{"compound": "OPoSrZn", "space_group": "P63mc, no. 186", "method": "r2SCAN meta-GGA", "calculated band gap [eV]": 1.33}
{"compound": "CuI4KLi2", "space_group": "I-42m, no. 121", "method": "r2SCAN+rVV10", "calculated band gap [eV]": 3.09}
{"compound": "CIn2Pd2Rh4", "space_group": "P4/mmm, no. 123", "method": "HSE06 hybrid DFT", "calculated band gap [eV]": 0.00}
{"compound": "Na3B5O9·H2O", "space_group": "Pca21, no. 29", "method": "HSE06 hybrid DFT", "calculated band gap [eV]": 6.55}
{"compound": "Ba2Cu2LaNbO8", "space_group": "I4/mcm, no. 140", "method": "HSE06 hybrid DFT", "calculated band gap [eV]": 2.50}
{"compound": "CuLi3N2Sr", "space_group": "I41md, no. 109", "method": "r2SCAN meta-GGA", "calculated band gap [eV]": 0.53}
{"compound": "AcBO3", "space_group": "Pnma", "method": "HSE06 hybrid DFT", "calculated band gap [eV]": 6.65}
{"compound": "P4ScY3", "space_group": "Cmmm, no. 65", "method": "HSE06 hybrid DFT", "calculated band gap [eV]": 0.00}
{"compound": "AgCl6K2V", "space_group": "C2/m, no. 12", "method": "r2SCAN+U+rVV10", "calculated band gap [eV]": 1.26}
{"compound": "CaCuGaY", "space_group": "F-43m, no. 216", "method": "r2SCAN meta-GGA", "calculated band gap [eV]": 0.00}
{"compound": "Sc6RuZn3", "space_group": "P21/m", "method": "r2SCAN meta-GGA", "calculated band gap [eV]": 0.00}
{"compound": "Rb2S6U2Zr", "space_group": "C2/m, no. 12", "method": "HSE06 hybrid DFT", "calculated band gap [eV]": 0.27}
{"compound": "Al8Cu4Sr", "space_group": "I4/mmm, no. 139", "method": "r2SCAN meta-GGA", "calculated band gap [eV]": 0.00}
{"compound": "CsF6H2Pu", "space_group": "C2/c, no. 15", "method": "HSE06 hybrid DFT", "calculated band gap [eV]": 3.65}
{"compound": "LiCeI3", "space_group": "P21/m", "method": "r2SCAN+U", "calculated band gap [eV]": 0.44}
{"compound": "Al3Fe2O12Y3 garnet", "method": "HSE06 hybrid DFT", "calculated band gap [eV]": 4.22}